Computed values

crystal  system  theory  remark  Zn 2p3/2 chemical shift referenced to the substrate's own Zn 2p3/2 line [eV]
amorphous InGaZnO4 with 6.9 OH per nm²  surface Zn atom (bonded to 3 O, and to O of the adsorbate; 1.0 Å below the adsorbate-free surface's top heavy atom) beside the adsorbed product of the step O-Mg(C5H5)* + H2O → O-Mg(OH)* + CpH (earlier: MgCp2 binds at O-H and loses Cp as CpH), coverage 0.86 per nm²  HSE06 ΔSCF on r²SCAN+rVV10 geometries  its lab check passed, but had no case like this; one small patch, and a learned potential made the glass; the surface is metastable, as it has a lower form; the product may have lower forms  -0.10
hydroxylated wurtzite ZnO(0001) with a bridging OH density of 5.6 × 10¹⁴ cm⁻²  surface Zn atom (bonded to 3 O, and to S of the adsorbate; 1.1 Å below the adsorbate-free surface's top heavy atom) beside reacted EtSH (split into C2H5S (on Zn) and H (on O)), areal coverage of 0.92 per square nanometer  PBEsol ΔSCF on r²SCAN+rVV10 geometries  its lab check passed, but had no case like this; the slab has an unscreened polarization field; the slab's own field lowers the top's lines by roughly 0.2 eV against the substrate's; other products may be lower  0.35